polar Pca2₁ phase of Hf₀.₇₅Zr₀.₂₅O₂ with 12.5 cat.% Ga and compensating vacancies on 3.12% of O sites, unstressed, one Hf₂₁Zr₇Ga₄O₆₂ SQS, uniform polarization inversion, polar → tetragonal → reversed polar
functional: r2SCAN+rVV10
remark: not checked against measurements; the tetragonal structure is distorted; the reversed state isn't stable
ΔE‡ to reach the t phase: 21.0 meV per formula unit

polar orthorhombic (Pca21) ZrO2 with La on 6.25% of the cation sites and compensating vacancies on 1.56% of the O sites, (001) film at -3% biaxial strain, one quasi-random Zr30La2O63 cell, uniform polarization reversal through the tetragonal structure
functional: r2SCAN+rVV10
remark: not checked against measurements; the tetragonal structure is distorted; the reversed state isn't stable
ΔE‡ to reach the t phase: 48.1 meV per formula unit

polar Pca2₁ phase of Hf₀.₅Zr₀.₅O₂ with 12.5 cat.% Y and compensating vacancies on 3.12% of O sites, ε = -2% (biaxial), (001) film, Hf₁₄Zr₁₄Y₄O₆₂ SQS supercell, uniform P reversal along the tetragonal-mediated path
functional: HSE06 on r2SCAN+rVV10 geometries
remark: not checked against measurements; the reversed state isn't stable
ΔE‡ to reach the t phase: 14.4 meV per formula unit

polar Pca2₁ phase of ZrO₂ with 6.25 cat.% Ga and compensating vacancies on 1.56% of O sites, ε = +1% (biaxial), (111) film, Zr₃₀Ga₂O₆₃ SQS supercell, uniform P reversal along the tetragonal-mediated path
functional: r2SCAN+rVV10
remark: not checked against measurements; the reversed state isn't stable
ΔE‡ to reach the t phase: 12.1 meV per formula unit